DFT results

wurtzite GaN (space group P6_3mc), Ga-site Mn (Mn_Ga), charge 0, spin 2, about C3v symmetry, nucleus: Ga with 4 N at 1.93 to 1.96 Å, 3.19 Å from the atom with the most spin, mean of 6 alike by r2SCAN on HSE06 geometries (remark: the isotropic part lacks core polarization; in a test radical the isotropic part was over 25% off the all-electron value) → isotropic ⁶⁹Ga hyperfine coupling a 15.7 MHz, axial ⁶⁹Ga hyperfine coupling b (A∥ = a + 2b) 0.93 MHz
polar orthorhombic (Pca21) ZrO2 with Sr on 6.25% of the cation sites and compensating vacancies on 3.12% of the O sites, with the dopants filling adjacent cation planes in turn, normal to the polar phase's b axis, stress-free, Zr30Sr2O62 cell, lowest unconstrained path found for polarization reversal in 32 formula units by HSE06 on r2SCAN+rVV10 geometries (remark: not checked against measurements) → switching barrier 57.1 meV per formula unit
gallium–hafnium neutral-atom pair in isolation, lowest electronic state found, relative to the separate atoms by scalar-relativistic ωB97M-V (remark: not checked against measurements) → interaction energy (0.35 Å apart) 7838.3 eV, interaction energy (0.4 Å apart) 5280.4 eV, interaction energy (0.45 Å apart) 3690.3 eV, interaction energy (0.5 Å apart) 2649.2 eV, interaction energy (0.6 Å apart) 1417.9 eV, interaction energy (0.7 Å apart) 773.3 eV
IrLaP (space group I4_1md), r2SCAN structure by r2SCAN + spin-orbit coupling → ballistic conductance per area (across the (001) plane) 0.287 ×10¹⁵ S/m², ballistic conductance per area (across the (100) plane) 0.363 ×10¹⁵ S/m², ballistic conductance per area (across the (110) plane) 0.385 ×10¹⁵ S/m², ballistic conductance per area (across the (101) plane) 0.371 ×10¹⁵ S/m², ballistic conductance per area (across the (111) plane) 0.388 ×10¹⁵ S/m²
a-TiO2 (4.1 OH/nm²), reaction O-H* + HfCp2Cl2 → O-Hf(C5H5)2Cl* + HCl (HfCp2Cl2 = dichlorobis(cyclopentadienyl)hafnium), 1.46 nm² cell by optB88-vdW//r2SCAN+rVV10 (remark: r2SCAN+rVV10 missed its lab check on barriers; a lower path may exist; one patch of a glass that a learned potential made; the saddle covers only part of the step) → activation barrier (from the adsorbed state) 0.70 eV, transition-state energy (relative to the separated reactants) -0.79 eV
amorphous In-Ga-Zn oxide (In:Ga:Zn = 3:1:2), O atom (bonded to 1 In, 1 Ga and 1 Zn; to 2 In, 1 Ga and 1 Zn without the defect; 2.85 Å from the defect) at an O vacancy (charge 0; the missing O was bonded to 1 In, 2 Ga and 1 Zn; nearest metals In at 1.7 Å, Ga at 2.0 Å, Zn at 2.1 Å, Ga at 2.2 Å and In at 3.7 Å) by DFT (r2SCAN) (remark: such values missed their lab check; a learned potential made the glass; it may ionize in a larger cell; the sign means little, as η is near 1) → quadrupole coupling C_Q of ¹⁷O 4.59 MHz, field-gradient asymmetry η 0.95
amorphous In-Ga-Zn oxide (In:Ga:Zn = 1:1:2), In atom (bonded to 6 O at 2.12 to 2.35 Å), defect-free, quenched sample 6 by LAK on r2SCAN geometries (remark: such values missed their lab check, which had only other elements; a learned potential made the glass) → quadrupole coupling C_Q of ¹¹⁵In -219 MHz
(10-12)[1-210] symmetric tilt grain boundary in hcp Ru, pulled along its normal at 0 K with the lateral lattice held, 32-site bicrystal 2.7 Å across at its narrowest with boundaries 13 Å apart, 450 eV cutoff by RPBE (remark: not checked against measurements; usually a few % past an instability) → ideal tensile strength (the highest normal stress) 33.4 GPa
gaseous Ta(NtBu)(NEt2)2, name: (tert-butylimido)bis(diethylamido)tantalum by ωB97X-D3(BJ) → Hirshfeld charge on the Ta atom 0.50 e, Hirshfeld charge on the tert-butylimido ligand -0.32 e, least positive Hirshfeld charge on one diethylamido ligand -0.12 e, most positive Hirshfeld charge on one diethylamido ligand -0.07 e, Hirshfeld spin population on the Ta atom 0.96, Hirshfeld spin population on the tert-butylimido ligand 0.00
Ni adatom on a freestanding 1T-phase SnSe2 monolayer by r2SCAN+rVV10 (remark: not checked against measurements) → formation energy when neutral (from fcc Ni) 0.34 eV
bond scission in SiClOH* yielding SiOH* + Cl* on hexagonal MoSi2(10-11) terminated by Si atoms by r2SCAN+rVV10//rev-vdW-DF2 (remark: not checked against measurements) → reaction energy (each species adsorbed separately) -0.38 eV
bare, unpassivated (110) NiAl, C atom (bonded to H, 2 C and Co; one of 5 alike) of intact adsorbed CoCp(CO)2, coverage 1.08 per nm² by r2SCAN on r2SCAN+rVV10 geometries → Bader charge of C (ground state) -0.11 e, Bader charge of C (with the core hole, counting its charge) -1.26 e, adsorbate's gain of Bader electrons with the core hole (which overstates the charge transfer) 0.76, range of the initial-state C 1s shifts over the like atoms (highest less lowest) 0.18 eV